Simulation summary

| compound | space group | method | unit-cell parameter a [angstrom] | b [angstrom] | c [angstrom] | theoretical density [g/cc] | average distance from each atom to its closest neighbor [angstrom] | conventional-cell β [deg] |
|---|---|---|---|---|---|---|---|---|
| InGaAl2P4 | Cm | PBE | 13.18 | 3.968 | 6.878 | 3.399 | 2.398 | 100.0 |